Mg + Y system (two neutral atoms in free space), most stable electronic state found by scalar-relativistic r²SCAN => energy of the next electron configuration found above the lowest at 1.5 Å separation 0.16 eV, energy of the next electron configuration found above the lowest at 1.6 Å separation 0.03 eV, energy of the next electron configuration found above the lowest at 1.8 Å separation 0.03 eV, energy of the next electron configuration found above the lowest at 2 Å separation 0.35 eV, energy of the next electron configuration found above the lowest at 2.2 Å separation 0.63 eV, energy of the next electron configuration found above the lowest at 2.4 Å separation 0.54 eV
F + Ne system (two neutral atoms in free space), most stable electronic state found by scalar-relativistic r²SCAN => energy of the next electron configuration found above the lowest at 2 Å separation 0.39 eV, energy of the next electron configuration found above the lowest at 2.2 Å separation 0.18 eV, energy of the next electron configuration found above the lowest at 2.4 Å separation 0.08 eV
Se + Cs system (two neutral atoms in free space), most stable electronic state found by scalar-relativistic r²SCAN => energy of the next electron configuration found above the lowest at 1.4 Å separation 0.55 eV, energy of the next electron configuration found above the lowest at 2.6 Å separation 0.62 eV
Mg + Ru system (two neutral atoms in free space), most stable electronic state found by scalar-relativistic r²SCAN => energy of the next electron configuration found above the lowest at 0.8 Å separation 0.13 eV, energy of the next electron configuration found above the lowest at 1.3 Å separation 0.23 eV, energy of the next electron configuration found above the lowest at 1.4 Å separation 0.70 eV, energy of the next electron configuration found above the lowest at 1.6 Å separation 0.80 eV, energy of the next electron configuration found above the lowest at 1.8 Å separation 0.37 eV, energy of the next electron configuration found above the lowest at 2 Å separation 0.20 eV
an isolated pair of neutral Sc and Se atoms, lowest electronic state found by scalar-relativistic r²SCAN => energy of the next electron configuration found above the lowest at 1.1 Å separation 0.99 eV, energy of the next electron configuration found above the lowest at 1.2 Å separation 0.19 eV, energy of the next electron configuration found above the lowest at 1.3 Å separation 0.60 eV, energy of the next electron configuration found above the lowest at 1.4 Å separation 0.05 eV
an isolated pair of neutral Ti and Br atoms, lowest electronic state found by scalar-relativistic r²SCAN => energy of the next electron configuration found above the lowest at 1.2 Å separation 0.04 eV, energy of the next electron configuration found above the lowest at 1.3 Å separation 0.09 eV, energy of the next electron configuration found above the lowest at 1.4 Å separation 0.04 eV, energy of the next electron configuration found above the lowest at 1.5 Å separation 0.03 eV, energy of the next electron configuration found above the lowest at 1.6 Å separation 0.04 eV, energy of the next electron configuration found above the lowest at 1.8 Å separation 0.08 eV
P + In system (two neutral atoms in free space), most stable electronic state found by scalar-relativistic r²SCAN => energy of the next electron configuration found above the lowest at 0.3 Å separation 0.81 eV, energy of the next electron configuration found above the lowest at 0.4 Å separation 0.80 eV, energy of the next electron configuration found above the lowest at 0.45 Å separation 0.87 eV, energy of the next electron configuration found above the lowest at 0.5 Å separation 0.96 eV, energy of the next electron configuration found above the lowest at 0.6 Å separation 0.64 eV, energy of the next electron configuration found above the lowest at 1.8 Å separation 0.51 eV
Y + Rh system (two neutral atoms in free space), most stable electronic state found by scalar-relativistic r²SCAN => energy of the next electron configuration found above the lowest at 0.7 Å separation 0.20 eV, energy of the next electron configuration found above the lowest at 0.8 Å separation 0.49 eV, energy of the next electron configuration found above the lowest at 0.9 Å separation 0.99 eV, energy of the next electron configuration found above the lowest at 1.1 Å separation 0.95 eV, energy of the next electron configuration found above the lowest at 1.2 Å separation 0.88 eV, energy of the next electron configuration found above the lowest at 1.3 Å separation 0.78 eV
Mg + Pd system (two neutral atoms in free space), most stable electronic state found by scalar-relativistic r²SCAN => energy of the next electron configuration found above the lowest at 0.25 Å separation 0.85 eV, energy of the next electron configuration found above the lowest at 0.3 Å separation 0.72 eV, energy of the next electron configuration found above the lowest at 0.35 Å separation 0.66 eV, energy of the next electron configuration found above the lowest at 0.4 Å separation 0.33 eV, energy of the next electron configuration found above the lowest at 0.45 Å separation 0.40 eV, energy of the next electron configuration found above the lowest at 0.5 Å separation 0.24 eV
Ag + Cd system (two neutral atoms in free space), most stable electronic state found by scalar-relativistic r²SCAN => energy of the next electron configuration found above the lowest at 1.3 Å separation 0.49 eV, energy of the next electron configuration found above the lowest at 1.4 Å separation 0.30 eV, energy of the next electron configuration found above the lowest at 1.5 Å separation 0.69 eV, energy of the next electron configuration found above the lowest at 1.6 Å separation 0.95 eV
Ne + Pd system (two neutral atoms in free space), most stable electronic state found by scalar-relativistic r²SCAN => energy of the next electron configuration found above the lowest at 0.2 Å separation 0.57 eV, energy of the next electron configuration found above the lowest at 0.25 Å separation 0.26 eV, energy of the next electron configuration found above the lowest at 0.3 Å separation 0.40 eV, energy of the next electron configuration found above the lowest at 0.35 Å separation 0.64 eV, energy of the next electron configuration found above the lowest at 2 Å separation 0.90 eV, energy of the next electron configuration found above the lowest at 2.2 Å separation 0.83 eV
an isolated pair of neutral Tc and Pd atoms, lowest electronic state found by scalar-relativistic r²SCAN => energy of the next electron configuration found above the lowest at 0.3 Å separation 0.16 eV, energy of the next electron configuration found above the lowest at 0.35 Å separation 0.06 eV, energy of the next electron configuration found above the lowest at 0.4 Å separation 0.48 eV, energy of the next electron configuration found above the lowest at 0.45 Å separation 0.03 eV, energy of the next electron configuration found above the lowest at 0.5 Å separation 0.60 eV, energy of the next electron configuration found above the lowest at 0.6 Å separation 0.07 eV